DFT results

Compound, Space group, Case, Theory, Remark, Result
dried amorphous SiO2 slab with a free OH coverage of 1.4 per nm² and strained Si exposed at the surface, -, "band of the antisymmetric Si-O stretch of O bonded to two Si (one mode per cell) at the reacting site after the step O-H* + SiMe3(NMe2) → O-SiMe3* + HNMe2, 1.5 nm² cell", rev-vdW-DF2, "such values missed their lab check in r2SCAN+rVV10; one small patch, and a learned potential made the glass; the product may have lower forms", harmonic wavenumber 1104 cm-1
diamond cubic silicon, -, "Ga_Si–C_Si center, charge -1, C3v symmetry, local vibrational mode: the highest of 2, 2-fold degenerate", PBEsol at r2SCAN's lattice, -, "harmonic wavenumber (64-site cell, one k-point) 643 cm-1"
beta-silicon nitride, "P6_3/m, No. 176", "H_i–Ti_Si center, charge -1, Cs symmetry, local vibrational mode: the 3rd highest of 8", r2SCAN, -, harmonic wavenumber 1378 cm-1; harmonic wavenumber (¹⁵N in place of ¹⁴N at an N 2.12 Å from the defect's H) 1376 cm-1